First-principles data

Formula & Space group & Functional & Density of electronic states g(E) within roughly 0.4 eV on either side of the Fermi level [states/eV per atom] \\
\hline
MgInZr8Cu2 & I4/mmm & r2SCAN & 0.789 \\